cubic GaAs (gallium arsenide) [F-43m], bismuth on the arsenic sublattice at the As core of an undissociated 60° perfect dislocation, Burgers vector 1/2⟨110⟩, line along ⟨110⟩, glide plane (111), core structure: glide set, with a 5/7 ring and a single period, one defect per 16.0 Å of line / r2SCAN / nearest-neighbour distance of Bi in the bulk, charge state 0: 2.64 angstrom / Löwdin charge of Bi in the bulk, charge state 0: 0.20 e / bulk defect relaxation volume (q = 0): 15.7 Å3